Simulation summary

Task: estimate the PBE0-D3(BJ)//ωB97X-D3(BJ) result for an intermediate of the gas-phase protolysis IrF6 + HCl → IrClF5 + HF (quartet, whose only reacting bonds are the old Ir-F and the new H-F) (remark: not checked against measurements; strong spin-orbit coupling is left out).
Answer: enthalpy minus the summed enthalpies of the isolated reactants, all at 298 K 57.7 kJ/mol

Q: What does one-shot HSE06 on r2SCAN+rVV10 orbitals and geometries give for a slab model of the orthorhombic Pca21 Hf0.5Zr0.5O2 (001) surface (free-standing, 5 cation layers) (polar axis along c, alternating Hf and Zr planes, clean surfaces labeled by the as-cut polarization) (remark: not checked against measurements; the film left that phase as it relaxed, and what it became depends on the search; the k-mesh can miss a band edge)?
A: The ionisation energy of the positively polarised face is 8.14 eV, the ionization potential of the negatively polarized surface is 8.09 eV, the χ (P⁺ surface) is 2.83 eV, the E_vac − E_CBM at the negative polar face is 2.79 eV and the calculated band gap Eg (counting any surface states) is 5.31 eV.

Task: estimate the r2SCAN ΔSCF on r2SCAN+rVV10 geometries result for a Cl atom (in BCl; bonded to B) of reacted BCl3 (split into BCl (on Mo) and 2 × Cl (on Mo)) on clean Mo(110) (adsorbed at an areal density of 0.89/nm²) (remark: its lab check passed, but had no case like this; other products may be lower).
Answer: Cl 2p3/2 binding energy (referenced to the Fermi level, calibrated to one measured line) 198.63 eV

Task: estimate the r²SCAN result for a •Si≡Si_2O centre near the interface of Si(001)/SiO2/Al:HfO2 (0.5 Å into the Si from interface 1, the upper (001) face of Si against SiO2, total charge 0, reaction: Si• + H2 → Si-H + H) (remark: one path at one site in one model; the end is hardly a minimum; the same calculation in HSE06 missed its lab check).
Answer: energy of the final state with respect to the neutral dangling bond plus free H2 0.93 eV

Q: What does HSE06 on r2SCAN geometries give for an O atom (of a hydroxyl; neighbours Ga at 1.92 Å (which has 5 O), In at 2.14 Å (6 O), In at 2.25 Å (6 O); H at 1.021 Å; 1.02 Å from the defect) at interstitial H (charge +1; as a hydroxyl; nearest metals Ga at 2.4 Å, In at 2.5 Å, Ga at 2.5 Å, In at 2.5 Å and In at 2.6 Å) in amorphous In-Ga-O with In:Ga = 3:1 (remark: such values missed their lab check; a learned potential made the glass; the structure isn't a minimum in HSE06)?
A: The ¹⁷O quadrupolar coupling constant C_Q is -3.69 MHz and the EFG asymmetry parameter η is 0.17.

Q: What does CCSD(T)//ωB97X-D3(BJ) give for the gas-phase ion-pair formation e⁻ + AsHMe2 → AsMe2⁺ + H⁻ + e⁻ (remark: not checked against measurements)?
A: The thermodynamic threshold (T = 0 K) is 10.20 eV.

Task: estimate the PBE0-D3(BJ)//ωB97X-D3(BJ) result for gaseous (CF3)2CO (name: hexafluoroacetone).
Answer: vertical ionization energy 11.69 eV and ionization energy (adiabatic) 11.04 eV

Q: What does optB88-vdW//rev-vdW-DF2 give for an adlayer of NO on Ni-terminated δ-Ni2Si(100) (axes b < a < c) (1.05 nm² cell) (remark: not checked against measurements; the surface itself rearranges)?
A: The E_ads per adsorbate at 11.5 nm⁻² (average, negative = bound) is -1.53 eV and the E_ads per adsorbate at 13.4 nm⁻² (average, negative = bound) is -1.43 eV.

Q: What does r²SCAN give for an In atom (bonded to 6 O; 3.74 Å from the defect) at an O vacancy holding two H (charge 0; as two H on metals; the missing O was bonded to 1 In and 2 Ga; nearest metals Ga at 1.9 Å, Ga at 2.0 Å, In at 2.2 Å, In at 3.2 Å and Ga at 3.2 Å) in amorphous In-Ga-O with In:Ga = 1:1 (remark: such values missed their lab check, which had only other elements; a learned potential made the glass)?
A: The C_Q(¹¹⁵In) is -165 MHz and the EFG asymmetry parameter η is 0.88.

Task: estimate the r2SCAN+rVV10 result for a freestanding (0001)-oriented α-Al2O3 (corundum structure, R-3c) film 8 cation layers thick (both surfaces with 1 × (2 F in place of one O) per 20 Å² cell each, indexed to a 4.8 Å × 4.8 Å × 13.0 Å cell) (remark: the same calculation in HSE06 missed its lab check; the k-mesh can miss a band edge).
Answer: ionization energy from the bulk VBM averaged over both surfaces 10.57 eV

Task: estimate the r2SCAN+rVV10 result for the reaction WCl5 → WCl4* + Cl* on clean Cu(111) (lateral cell area: 0.88 nm²).
Answer: W–Cl separation at the saddle point for the bond that breaks 3.20 Å, lower bound on the imaginary frequency of the transition state 74 cm⁻¹ and ZPE correction to ETS (reference: separated reactants) -0.01 eV

Task: estimate the r²SCAN result for N-site O (O_N) in c-BN (charge +1, atom: N with 4 B at 1.53 to 1.58 Å, 2.5 Å from the defect).
Answer: ground-state Bader charge of N -2.20 e and N Bader charge variation ΔQ with respect to the perfect lattice -0.01 e

Q: What does rev-vdW-DF2 give for substitutional Cl at the Ti site 4.0 Å below the Al-terminated Al3Ti(110) surface (relaxed Cl position: off-site)?
A: The perpendicular height of chlorine measured from the outermost atoms of the clean surface is -2.37 Å, the off-site displacement of Cl is 1.66 Å, the minimum Cl–Al interatomic distance is 2.45 Å, the minimum Cl–Ti interatomic distance is 2.83 Å, the partial charge on Cl from Bader analysis is -1.02 e and the Δr_max (host atoms) is 1.19 Å.

Task: estimate the ωB97X-D3(BJ) result for the product complex of the gas-phase silylation Al(CH3)2Cl + Si2H6 → Al(SiH3)(CH3)2 + SiH3Cl (singlet).
Answer: S_rel (298 K, 1 bar, separated reactants as zero) -143.6 J/(mol K) and Hirshfeld partial charge summed over the first reactant's atoms -0.03 e

Q: What does LDA give for Ge-doped polar orthorhombic Hf0.5Zr0.5O2 (Pca2₁) with Ge on 18.8% of cation sites (relaxed lattice parameters and positions (zero stress), one Hf13Zr13Ge6O64 SQS, no configurational averaging) (remark: not checked against measurements)?
A: The Hill-averaged bulk modulus is 181 GPa and the shear modulus (Voigt–Reuss–Hill average) is 75 GPa.

Task: estimate the rev-vdW-DF2 result for the reaction SiOC(CH3)(CHC(CH3)(O))* → acac* + Si* on Ni(111) (acac: acetylacetonate).
Answer: d(O–Si) at the transition state for the bond being cleaved 2.31 Å, magnitude of the imaginary vibrational wavenumber at the saddle point, slab kept rigid 127 cm⁻¹, net QTAIM charge on the adsorbate in the transition state -0.24 e and ZPE correction to Ea,fwd -0.03 eV

Q: What does HSE06 on r2SCAN geometries give for an O atom (bonded to 2 In and 1 Zn; 3.21 Å from the defect) at an O vacancy (charge +2; the missing O was bonded to 3 In; nearest metals In at 2.6 Å, In at 2.6 Å, In at 2.7 Å, In at 3.1 Å and In at 3.5 Å) in a-InGaZnO (In:Ga:Zn = 3:1:1) (remark: such values missed their lab check; a learned potential made the glass)?
A: The ¹⁷O quadrupolar coupling constant C_Q is 4.48 MHz.

Task: estimate the PBEsol (partly with r2SCAN force constants) + T-matrix and Boltzmann transport result for N on As's site in zinc-blende AlAs (F-43m) (neutral, 1e20 defects/cm³) (remark: the same calculation in r2SCAN missed its lab check).
Answer: average phonon-defect scattering rate at 0.5 THz due to force-constant changes only 0.0037 ns⁻¹, average phonon-defect scattering rate at 1 THz due to force-constant changes only 0.11 ns⁻¹, average phonon-defect scattering rate at 1.5 THz due to force-constant changes only 1.3 ns⁻¹, average phonon-defect scattering rate at 2 THz due to force-constant changes only 8.7 ns⁻¹, average phonon-defect scattering rate at 3 THz due to force-constant changes only 92 ns⁻¹ and average phonon-defect scattering rate at 4 THz due to force-constant changes only 120 ns⁻¹

Task: estimate the rev-vdW-DF2 with HSE06 band edges result for a Cd substitutional (Cd_Ge) in Ge (Δμi = 0 for all elements, relative to the elemental phases) (remark: an unsure finite-size correction; not checked against measurements).
Answer: formation energy with the Fermi level at midgap 1.57 eV and preferred defect charge q with the electron chemical potential at mid-gap -2 e

Task: estimate the optB88-vdW//PBE0-D3(BJ) result for the gas-phase reaction Co(EtCp)2 → Co(cyclo[C(CH2)CHCHCHCH])(EtCp) + CH3 (remark: not checked against measurements; a ground state's spin is unsure).
Answer: enthalpy change for the reaction at 298 K 213.3 kJ/mol

Q: What does LDA give for zinc blende GaN with Sr on 8.33% of the cation sites and Zr on 8.33% of the cation sites (stress-free, one quasi-random Ga40Sr4Zr4N48 cell) (remark: not checked against measurements)?
A: The a-axis lattice parameter is 4.571 Å.

Task: estimate the r2SCAN with HSE06 band edges result for interstitial N in β-Ga2O3 (C2/m) (in the growth that favours it most, with chemical potentials relative to the elements of -1.03 eV for N) (remark: a lower state may be missing; not checked against measurements).
Answer: ΔEf(q = +2) with the Fermi energy at the VBM 1.87 eV, ΔEf(q = +1) with the Fermi energy at the VBM 3.48 eV, ΔEf(q = 0) with the Fermi energy at the VBM 5.63 eV, ΔEf(q = -1) with the Fermi energy at the VBM 9.48 eV, ΔEf(q = -3) with the Fermi energy at the VBM 18.18 eV and formation energy with the Fermi level at midgap 5.58 eV

Q: What does r²SCAN give for interstitially incorporated Li in amorphous Y2Si2O7 (q = +1, mean over supercells) (remark: a learned potential made the glass)?
A: The Q_Bader(Li) at the saddle point of the migration path is 0.89 e, the net spin moment at the transition state of migration is 0 μB, the closest-atom distance from Li in the transition-state configuration for migration is 1.72 Å and the strain energy of the amorphous host at the migration saddle point is 1.22 eV.

Task: estimate the transition-state theory on optB88-vdW//r2SCAN+rVV10 result for the reaction [C4H10O3P]* + HfI4 → I* + [C4H10O3P]HfI3* at a full inhibitor layer of butylphosphonic acid (bound by BuPO3H2 → PC4H10O3* + ½ H2; 5.7 per nm²), less one molecule per cell, on clean Ru(0001) (10 Pa gas pressure, 1.57 nm² cell) (remark: not checked against measurements; from a constrained structure, not a true saddle; includes a rearrangement of the surface; the reference layer relaxed to a lower form; the top may be a constrained point on the way into the layer; with estimated vibrations).
Answer: Arrhenius activation energy of the reaction from the adsorbed state at 250 °C 1.40 eV, log10[k(250 °C)/s⁻¹] for the adsorbed precursor state reacting -0.1 and log10 of the reaction probability per impingement at T = 250 °C -12.6

Task: estimate the LAK on r2SCAN geometries result for a Zn atom (neighbours O at 1.99, 2.03, 2.05, 2.12 and 2.21 Å; nearest metal Ga at 2.97 Å; 4.72 Å from the defect) at an O vacancy (charge +1; the missing O was bonded to 2 Ga and 1 Zn; nearest metals Ga at 1.7 Å, Ga at 2.9 Å, Zn at 3.0 Å, Ga at 3.0 Å and Ga at 3.7 Å) in amorphous Ga-Zn-O with Ga:Zn = 1:1 (remark: not checked against measurements; a learned potential made the glass; the isotropic part lacks core polarization; this form is never the stable one in HSE06).
Answer: isotropic HFCC of ⁶⁷Zn 14.6 MHz, smallest-magnitude principal component of the zinc-67 hyperfine interaction 14.1 MHz, principal ⁶⁷Zn hyperfine coupling constant of intermediate magnitude 14.4 MHz and largest-magnitude principal value of the ⁶⁷Zn hyperfine tensor 15.4 MHz

Q: What does PBE0-D3(BJ)/SMD//B3LYP-D4 with no outer waters give for the aqueous equilibrium [Zn(H3SiO4)(H2O)5]⁺ + H3SiO4⁻ ⇌ [Zn(H3SiO4)2(H2O)3] + 2 H2O (ligand, in any protonation state: silicate) (remark: the same calculation in ωB97M-V/SMD missed its lab check; the method's mean absolute error on like measurements is 8.8 log units)?
A: The log stability constant (log₁₀ K) at 25 °C is 9.8.

Q: What does rev-vdW-DF2//r2SCAN+rVV10 give for HBr on C-type (bixbyite) Y2O3(111) after fluorination to 3.1 bridging F per square nanometre (coverage 0.52 × 10¹⁴ cm⁻², molecular state) (remark: not checked against measurements; at best metastable, as a reacted form is lower in r2SCAN+rVV10)?
A: The adsorbate binding energy Eb (more negative = stronger binding) is -0.38 eV.

Q: What does rev-vdW-DF2 on r2SCAN+rVV10 geometries give for one N2 molecule in hydrogenated amorphous silicon carbonitride (SiCN:H) with 21% H (modelled as Si46N32C26H28) (remark: not checked against measurements; the glass is a bond-switching model; for the intact gas, which may also react with the glass; may be too low, as a cell with no path isn't counted; in some cells the gas only turns or shifts at the saddle, or the gas is partly an ion, which semilocal DFT favours, or the top is approximate, as no saddle converged)?
A: The median permeation barrier over 4 cells (highest point on the lowest-barrier path through the glass, relative to the free gas) is 2.15 eV.

Task: estimate the rev-vdW-DF2 result for the reaction COOH* → CO* + OH* on Mo/Si-terminated tetragonal MoSi2(110) (remark: this method missed its lab check).
Answer: Ea from the adsorbed reactant 0.60 eV

Q: What does PBE0-D3(BJ)/SMD//B3LYP-D4 give for the oxidation of the Ge-Si bond in the SiGe cluster model Ge(GeH3)2(OH)-SiH3 by aqueous peracetic acid (explicit solvation by 3 extra waters, 1 molar etchant, oxidation in more than one elementary step) (remark: this method missed its lab check; the change with temperature is unreliable; the vibrations don't confirm a saddle; ωB97M-V's barriers for Ge and SiGe are far above those from measured etch rates)?
A: The log10 of the pseudo-first-order Eyring rate constant per bond in s⁻¹ at 80 °C and 1 mol/L etchant is 0.6.

Q: What does PBEsol + Boltzmann transport with a constant mean free path give for Y3Cu4Ge4 (Immm) (r2SCAN-relaxed structure, a < b < c) (remark: the same calculation in r2SCAN missed its lab check; so anisotropic that a polycrystal's value can lie far from the mean)?
A: The 295 K ordinary Hall coeff. (low field, B along a, − for electrons, + for holes) is 5.32 ×10⁻¹⁰ m³/C, the ordinary RH at 295 K (H ∥ b, low-field limit, negative if electron-like) is 6.65 ×10⁻¹⁰ m³/C, the weak-field ordinary Hall constant at 295 K for a c-axis field (positive if hole-like) is 11.8 ×10⁻¹⁰ m³/C and the directionally averaged low-field Hall coefficient R0 at T = 295 K is 7.91 ×10⁻¹⁰ m³/C.

Task: estimate the GGA-PBEsol result for rutile-type TiO2 with 1 Zr substituted for Ti per 16 formula units (stress-free, space group Fmm2, the ideal rutile cell's axes a ≤ b, single domain at 0 K and fixed strain) (remark: the same calculation in r2SCAN+rVV10 missed its lab check; a very soft mode makes the permittivity uncertain along one axis; functionals disagree over twofold along one direction; functionals disagree on whether it's polar; the cell is polar, so this may be a frozen ferroelectric's response; undoped rutile TiO2 comes out much too soft).
Answer: min. principal dielectric constant (static) 458, principal static dielectric constant ε2 (ε1 ≤ ε2 ≤ ε3) 560 and largest eigenvalue of the static dielectric tensor 730